Calculated properties

formula & case & theory & remark & vertical level above valence band of orthorhombic Hf0.5Zr0.5O2 (charge -1 to -2) [eV] & E_relax after vertical transition (-1 → -2) [eV] & vertical level above valence band of orthorhombic Hf0.5Zr0.5O2 (charge -2 to -1) [eV] & E_relax after vertical transition (-2 → -1) [eV] & offset ΔQ of the potential energy minima in the configuration coordinate diagram, -1/-2 [amu^½ Å] \\
\hline
single oxygen vacancy near the interface between (100)-oriented orthorhombic Hf0.5Zr0.5O2 and the amorphous SiO2 beneath it & 5.9 Å into the orthorhombic Hf0.5Zr0.5O2 from interface 1, at a site bonded to 1 Hf + 2 Zr & hybrid DFT (HSE06) & one site in one model; this method missed its lab check & 5.87 & 0.73 & 4.31 & 0.83 & 2.7 \\